When tetragonal GaRuO4 (space group I41md) (start: r²SCAN) is calculated with spin-polarised G0W0@r2SCAN, the margin from the conduction edge up to the lowest empty d level by G0W0 from r2SCAN is 0.00 eV. We ran spin-polarised G0W0@r2SCAN on hexagonal KFeSiO4 (space group P63) (start: r²SCAN) and found that its margin from the conduction edge up to the lowest empty d level by G0W0 from r2SCAN is 0.00 eV. We ran spin-polarised G0W0@r2SCAN on trigonal Ag2ReCl6 (space group P-31m) (start: r²SCAN) and found that its margin from the conduction edge up to the lowest empty d level by G0W0 from r2SCAN is 0.00 eV. We ran spin-polarised G0W0@r2SCAN on VB2O4 (space group P21) (start: r²SCAN) and found that its margin from the conduction edge up to the lowest empty d level by G0W0 from r2SCAN is 0.00 eV. We ran spin-polarised G0W0@r2SCAN on FeS (space group Cmc21) (start: r²SCAN) and found that its margin from the conduction edge up to the lowest empty d level by G0W0 from r2SCAN is 0.00 eV. We ran spin-polarised G0W0@r2SCAN on trigonal In2VTe4 (space group P-3m1) (start: r²SCAN) and found that its margin from the conduction edge up to the lowest empty d level by G0W0 from r2SCAN is 2.11 eV.